DFT results

With r2SCAN, we obtain for MgCuSb [Pnma] a lattice constant a of 7.330 Å, a lattice constant b of 4.269 Å and a lattice constant c of 7.490 Å.